With HSE06+SOC, we obtain for hole transport in C2H2N8O3Pb (C2/c) an absolute Seebeck coefficient S(T = 600 K) at doping level N = 1e+18 cm⁻³ of 769 μV/K, an absolute Seebeck coefficient S(T = 600 K) at doping level N = 1e+19 cm⁻³ of 570 μV/K, an absolute Seebeck coefficient S(T = 600 K) at doping level N = 1e+20 cm⁻³ of 371 μV/K and an absolute Seebeck coefficient S(T = 600 K) at doping level N = 1e+21 cm⁻³ of 169 μV/K.
Calculations on electrons in Hg3AsS4Cl (P63mc) with r2SCAN+SOC yield an absolute Seebeck coefficient S(T = 600 K) at doping level N = 1e+18 cm⁻³ of -510 μV/K, an absolute Seebeck coefficient S(T = 600 K) at doping level N = 1e+19 cm⁻³ of -313 μV/K and an absolute Seebeck coefficient S(T = 600 K) at doping level N = 1e+20 cm⁻³ of -129 μV/K.